Computed values

According to HSE, Sn2Ge3C (space group #156) ((10-10) plane strained biaxially by +1.2%) has a cell volume per atom of 22.7 Å^3/atom. At the r²SCAN level, tausonite (strontium titanium trioxide) ([110]–[001] shear strain: +1.12%) shows a strain energy of 0.577 meV per atom and a shear stress τ of 1.368 GPa. According to GGA-PBEsol, ScTaO4 (space group I41md) has a direction-averaged n(0) of 2.296 and a birefringence (ne − no) of 0.085. According to revPBE0, ZnIn2SnN4 (space group #82) has a computed energy gap of 1.41 eV. At the GGA-PBEsol level, Mo2TaW2N5 (space group #156) shows a bulk elastic modulus of 380 GPa. At the SevenNet-0 (machine-learned potential) level, Y4InZn (space group #123) (using the Y4AuZn cell parameters) (remark: without LO-TO splitting) shows a highest-frequency Γ mode without LO–TO splitting of 131 1/cm. At the r²SCAN level, La2OTeS (space group Ima2) shows a harmonic mean of the directional hole effective masses of 0.557 m0, a max. Γ phonon freq. (computed cell) of 438.5 1/cm and a mixing energy relative to La2OS2 and La2OTe2 in the Ibam structure of 59.54 meV per atom. According to rVV10, Sc3AgGa2 (space group #123) (remark: doubtful: it includes the strain energy of another functional's geometry) has a formation energy per atom of -0.47 eV/atom. According to GGA-PBEsol, CrTiCN (space group #160) (pressure: 7.5 GPa) has a lowest optical phonon frequency at Γ (imaginary shown as negative) of 195.3 1/cm. At the r²SCAN level, Pb7S5SeTe (space group #160) shows an elastic stiffness constant C33 of 78.73 GPa, an elastic stiffness constant C44 of 45.43 GPa, a VRH Poisson's ratio of 0.263, a longitudinal sound speed in the polycrystalline material of 3.518 km s⁻¹, a vt (polycrystal) of 1.995 km s⁻¹ and a Debye temperature from elastic wave velocities of 217.2 K. At the HSE level, V3MoN4 (space group #187) shows a formation energy per atom of -1.09 eV/atom. According to PET-OMat-S (machine-learned potential), Ti3TaC2As2 (space group P3m1) has a lowest optical phonon frequency at Γ (imaginary shown as negative) of 107.5 1/cm. According to rVV10, Al2Se5 (space group #12) (uniaxial strain ∥ [010]: -3%) has a cell volume per atom of 25.4 Å^3/atom. According to GGA-PBEsol, ordered Ga0.75Al0.25P0.5Sb0.5 (space group #35) (uniaxial strain ∥ [001]: +1.5%) (remark: without LO-TO splitting) has a highest-frequency Γ mode without LO–TO splitting of 385 1/cm. At the r²SCAN level, Ni2GeO4 (space group Fd-3m) (-2% biaxial strain in the (001) plane) shows a total magnetic moment per atom of 0.57 Bohr magnetons per atom. At the HSE level, Pd5CdP (space group #123) shows a formation energy per atom of -0.63 eV/atom. At the PET-OMAD-S (machine-learned potential) level, YLiSTe (space group R-3m) shows a Voigt–Reuss–Hill shear modulus of 19.23 GPa, a Young's modulus E in the Hill approximation of 50.87 GPa, an elastic stiffness constant C11 of 71.07 GPa, an elastic stiffness constant C12 of 42.13 GPa, an elastic stiffness constant C13 of 32.67 GPa and an elastic stiffness constant C33 of 72.97 GPa. At the HSE level, TaW5Mo2 (space group #139) shows a cell volume per atom of 15.9 Å^3/atom. At the HSE level, Rh5Cd (space group #123) (uniaxial strain ∥ [110]: -1.2%) shows a computed energy gap of 0.00 eV. At the r2SCAN+SOC level, Ag2HgSiSe4 (space group I-42m) (remark: doubtful: it includes the strain energy of another functional's geometry) shows a formation energy per atom of -0.32 eV/atom. At the vdW-DF2 level, LiCu3 (space group #221) ([110]–[001] shear strain: +1.2%) shows a lowest optical phonon frequency at Γ (imaginary shown as negative) of 130.3 1/cm. According to r²SCAN, ordered K0.5Na1.5S (space group #115) has a calculated density of 1.849 g cm⁻³, an average nearest-neighbour interatomic distance of 2.904 Å, a cell parameter a of 4.787 Å, a c of 6.749 Å and an average distance from the S site to its 8 nearest neighbors of 2.930 Å. At the MS2 level, V6CrMo3 (space group #38) (remark: doubtful: it includes the strain energy of another functional's geometry) shows a mixing energy relative to V3Cr2 and V3Mo2 in the I4/mmm structure of 20.05 meV per atom. According to WC, Sc2GeSe (space group #194) has a computed energy gap of 0.00 eV.